Compound & Symmetry & Case & expt. & Functional & Result \\
\hline
NiHgCs2Br6 & Fm-3m, cubic & - & - & r2SCAN+rVV10 & volumetric mass density 5.45 g/cm³; energy above the convex hull of competing phases 41 meV/atom; cohesive energy 2.80 eV per atom \\
cubic In2CdS4 & - & - & density = 4.85 g/cm³ (cadmoindite, given as specific gravity) & DFT (PBE) & volumetric mass density 4.67 g/cm³; energy above the convex hull of competing phases -23 meV/atom; cohesive energy 3.13 eV per atom \\
MgNiS2 & R-3m & - & - & r2SCAN+rVV10 & volumetric mass density 3.86 g/cm³; cohesive energy 4.24 eV per atom \\
Sr3VHO4 & Pmmm & - & - & r2SCAN meta-GGA & volumetric mass density 5.00 g/cm³; energy above the convex hull of competing phases 6 meV/atom; cohesive energy 5.24 eV per atom \\
Cu3NaS3 & P3m1, trigonal & without spin polarization & - & r2SCAN meta-GGA & volumetric mass density 4.19 g/cm³; cohesive energy 3.55 eV per atom; density of states at the Fermi level 0.737 per eV per atom \\
CrMn2F6 & P21/c, monoclinic & - & - & r2SCAN+rVV10 & volumetric mass density 4.02 g/cm³; energy above the convex hull of competing phases 43 meV/atom; cohesive energy 4.60 eV per atom \\
cubic Laves phase Os2U & - & - & density = 19.42 g/cm³ (MgCu2 type (C15), 297 K, X-ray powder diffraction) & DFT (PBE) & volumetric mass density 19.24 g/cm³; energy above the convex hull of competing phases 62 meV/atom; cohesive energy 7.77 eV per atom; density of states at the Fermi level 1.81 per eV per atom \\
TcMoCs2Cl9 & R3m, rhombohedral & - & - & r2SCAN+U & volumetric mass density 3.12 g/cm³ \\
HgAgSI & Pna21, orthorhombic & - & HgAgSI (high-temperature orthorhombic): density = 6.67 g/cm³ (directly measured density) & r2SCAN+rVV10 & volumetric mass density 6.70 g/cm³; cohesive energy 2.37 eV per atom \\
ordered Zr0.5Ti0.5Hg0.5Zn0.5 & F-43m, cubic & - & - & r2SCAN meta-GGA & volumetric mass density 9.04 g/cm³; energy above the convex hull of competing phases 116 meV/atom; cohesive energy 3.22 eV per atom; density of states at the Fermi level 0.20 per eV per atom \\
AgAsO3 & R-3, rhombohedral & - & - & r2SCAN meta-GGA & volumetric mass density 6.43 g/cm³; energy above the convex hull of competing phases -23 meV/atom; cohesive energy 3.84 eV per atom \\
As2Te3 & C2, monoclinic & - & As2Te3 (monoclinic, C2/m): density = 6.25 g/cm³ & rev-vdW-DF2 & volumetric mass density 5.91 g/cm³; energy above the convex hull of competing phases 64 meV/atom; density of states at the Fermi level 0.14 per eV per atom \\